Simulation summary

According to DFT (r2SCAN), MnW5 in Cmmm, #65 (spin-unpolarized) has a density of states within about 0.4 eV of the Fermi energy of 0.757 states/eV per atom.